First-principles data

| Crystal | Space group | Functional | Remark | Mixing enthalpy with respect to P63/mmc CuAlO₂ and P63/mmc CuGaO₂ [meV atom⁻¹] |
|---|---|---|---|---|
| Cu2AlGaO4 | Imm2 | LAK | doubtful: it includes the strain energy of another functional's geometry | 10.15 |
| Cu₄AlGa₃O₈ | C2/m | WC | doubtful: it includes the strain energy of another functional's geometry | 5.967 |